Calculated properties

Task: estimate the r2SCAN+rVV10 result for a substrate-free ZrO<sub>2</sub> film 6 cation layers thick, cut parallel to the (110) plane of the tetragonal P42/nmc crystal (indexed with a = 3.6 Å, b = 3.6 Å, c = 5.2 Å, clean (2×1) slab, symmetry fixed) (remark: not checked against measurements; keeps its phase only while its symmetry is held).
Answer: specific surface energy (mean of both faces) 2.0 J/m^2, excess energy over the monoclinic bulk crystal (space group P21/c) 618.5 meV per cation, energy relative to the most stable structure found for this film 104 meV per cation and unsigned vacuum potential jump ΔV<sub>vac</sub> between opposite faces 0.00 eV

Task: estimate the r2SCAN on r2SCAN+rVV10 geometries result for a Pbcn HfO<sub>2</sub> (100) slab in vacuum (8 cation layers) (pristine surface, indexed using lattice parameters 4.9, 5.7 and 5.2 Å) (remark: not checked against measurements).
Answer: specific surface energy (mean of both faces) 2.1 J/m^2, excess energy over the monoclinic bulk crystal (space group P21/c) 582.4 meV per cation, bulk energy difference ΔE, parent phase minus monoclinic (P21/c) phase 92.7 meV per cation and unsigned vacuum potential jump ΔV<sub>vac</sub> between opposite faces 0.00 eV

Q: What does PBEsol on r2SCAN+rVV10 geometries give for a free-standing (-111) film of 5 cation layers cut from monoclinic (P21/c) Hf0.5Zr0.5O2 (Hf and Zr in alternate planes, at -3% biaxial strain, bare) (remark: not checked against measurements)?
A: The specific surface energy (mean of both faces, relative to the equally strained crystal) is 1.0 J/m^2, the energy relative to the unstrained bulk monoclinic (P21/c) phase is 341.9 meV per cation, the bulk energy difference ΔE (equally strained parent crystal minus unstrained monoclinic P21/c) is 80.7 meV per cation and the unsigned vacuum potential jump ΔV<sub>vac</sub> between opposite faces is 0.07 eV.